- hexagonal ordered In0.5Ga0.5Se [P63mc, #186]: r2SCAN+rVV10 (remark: doubtful: it includes the strain energy of another functional's geometry) E_f -0.63 eV/atom
- tetragonal ordered Sn0.3Si0.7 [I-4m2, #119]: optB88-vdW (remark: doubtful: it includes the strain energy of another functional's geometry) E_f 0.16 eV/atom
- tetragonal ordered Hf0.75Ti0.25S2 [P-4m2, #115]: vdW-DF-C09 (remark: doubtful: it includes the strain energy of another functional's geometry) E_f -1.48 eV/atom
- cubic Mn2Zn2OF6 [Fd-3m, #227]: PBE+U E_f -2.44 eV/atom
- orthorhombic ordered Ti0.25Zr0.75O2 [Amm2, #38]: DFT-PBE E_f -3.25 eV/atom
- tetragonal Ba2ZrTaO6 [P4/mmm, #123]: DFT-PBEsol E_f -3.22 eV/atom
- trigonal Si4Ge2CSn [P3m1, #156], ordered P3m1 structure with 27% unlike-atom pairs: DFT-PBEsol E_f 0.32 eV/atom
- hexagonal ordered InSe0.5S0.5 [P-6m2, #187]: PBEsol+D3 (remark: doubtful: it includes the strain energy of another functional's geometry) E_f -0.54 eV/atom
- hexagonal WP [P63mc, #186]: SCAN (remark: doubtful: it includes the strain energy of another functional's geometry) E_f 0.22 eV/atom
- PdAuGe2 [Pmn21]: DFT-PBEsol E_f -0.22 eV/atom
- cubic Laves phase LaAl2 [Fd-3m, #227]: DFT (LDA) E_f -0.51 eV/atom; vs experiment: formation enthalpy = -36 kcal/mol, or -0.52 eV/atom (298 K)
- rhombohedral ordered ZnS0.8Se0.2 [R3m, #160]: PET-OMAD-S (machine-learned potential) E_f -0.79 eV/atom
- trigonal Pd3TeSe5 [P3m1, #156]: r2SCAN+rVV10 (remark: doubtful: it includes the strain energy of another functional's geometry) E_f -0.32 eV/atom
- cubic RuRhAl2 [Fm-3m, #225]: DFT-PBE E_f -0.90 eV/atom
- hexagonal ordered Sr0.5Ca0.5O [P-6m2, #187]: r2SCAN+D3(BJ) E_f -3.01 eV/atom
- HgZnTe2 [R3m]: DFT-r2SCAN E_f -0.36 eV/atom
- Fe5Pd2PtNi2 [P4mm]: rSCAN (remark: doubtful: it includes the strain energy of another functional's geometry) E_f -0.12 eV/atom
- HfNiSi [F-43m]: SevenNet-0 (machine-learned potential) E_f -0.74 eV/atom
- orthorhombic ordered TaMoGe1.5Si2.5 [Amm2, #38]: DFT-PBEsol E_f -0.40 eV/atom
- rhombohedral HgGeSbBi [R3m, #160]: DFT-PBE E_f 0.21 eV/atom
- AgAl3 [P63/mmc]: PET-OMAD-S (machine-learned potential) E_f 0.15 eV/atom
- orthorhombic BaSrNbPbO6 [Pmmm, #47]: DFT-r2SCAN E_f -2.61 eV/atom
- trigonal Li2Mn3SbO8 [P31c, #159]: PBE+U E_f -2.12 eV/atom
- monoclinic CoNi3SiPb3 [Pm, #6]: MACE-MPA-0 (machine-learned potential) (remark: doubtful: it relaxed to a cell whose proportions differ from the given one's by over 8%) E_f 0.07 eV/atom